First-principles data

crystal	space group	method	permittivity at 633 nm (ε1)	permittivity at 633 nm (ε2)
Hf2RuIr	No. 123	r2SCAN	1.3	17